an isolated neutral Nb–Ir atom pair (lowest-energy state found, with respect to the isolated atoms) was studied in scalar-relativistic LDA (remark: not checked against measurements; lacks spin-orbit coupling, which matters here), where its energy relative to the separated atoms at R = 1.8 Å equals -5.732 eV and its energy relative to the separated atoms at R = 2 Å equals -7.710 eV. an isolated neutral Cd–La atom pair (lowest-energy state found, with respect to the isolated atoms) was studied in scalar-relativistic Hartree-Fock (remark: not checked against measurements), where its energy relative to the separated atoms at R = 2.4 Å equals 2.552 eV, its energy relative to the separated atoms at R = 2.6 Å equals 1.310 eV, its energy relative to the separated atoms at R = 2.8 Å equals 0.646 eV and its energy relative to the separated atoms at R = 3 Å equals 0.318 eV. an isolated pair of neutral Ar and Pt atoms (lowest electronic state found, relative to the separate atoms) was studied in scalar-relativistic ωB97M-V (remark: not checked against measurements), where its energy relative to the separated atoms at R = 0.3 Å equals 8116.0 eV, its energy relative to the separated atoms at R = 0.35 Å equals 5451.5 eV, its energy relative to the separated atoms at R = 0.4 Å equals 3772.3 eV, its energy relative to the separated atoms at R = 0.45 Å equals 2664.4 eV, its energy relative to the separated atoms at R = 0.5 Å equals 1926.8 eV and its energy relative to the separated atoms at R = 0.6 Å equals 1077.7 eV. an isolated pair of neutral Y and I atoms (lowest electronic state found, relative to the separate atoms) was studied in scalar-relativistic PBE0 (remark: not checked against measurements), where its energy relative to the separated atoms at R = 1.4 Å equals 60.38 eV, its energy relative to the separated atoms at R = 1.5 Å equals 42.43 eV, its energy relative to the separated atoms at R = 1.6 Å equals 29.12 eV, its energy relative to the separated atoms at R = 1.8 Å equals 12.00 eV, its energy relative to the separated atoms at R = 2 Å equals 3.331 eV and its energy relative to the separated atoms at R = 2.2 Å equals -0.979 eV.